Ca₂Ga₆Pt in P-3m1 | DFT-r2SCAN | shear modulus μ: 29.1 GPa | modulus of elasticity in tension: 77.4 GPa | ν: 0.33 | density: 6.78 g cm⁻³ | bulk modulus (K): 75.1 GPa | universal anisotropy index A^U: 0.05
Al₃AuRh₂Zr₃ in P-62m | DFT-r2SCAN | mean Bader effective charge QB of Zr: 1.60 e | mean Bader effective charge QB of Rh: -2.50 e | mean Bader effective charge QB of Au: -3.06 e | mean Bader effective charge QB of Al: 1.08 e
MnS₆Sb₄Se in C2/m | r²SCAN+rVV10 | hydrostatic pressure coefficient of the energy gap: -51.9 meV/GPa | calculated slope of Eg versus the natural logarithm of volume: 1.48 eV | calculated dE_g^dir/d ln V: 1.48 eV | d(log moment)/d(log volume): 0.04 | bulk modulus (K): 28.6 GPa
Hf₂NNiZn in P4/nmm | DFT-r2SCAN | interband ε2 at 3 eV: 9.6 | interband ε2 at 5 eV: 7.7